Calculated properties

Calculations on the Pd_Ga defect in gallium arsenide (charge -1, spin 1, about C3v symmetry) with DD-PBE0 on HSE06 geometries (remark: the ground state is unsure; sensitive to the k-mesh) yield a net spin on all the As atoms of 1.07 electrons, a net spin on all the Ga atoms of 0.29 electrons and a net spin on all the Pd atoms of 0.63 electrons.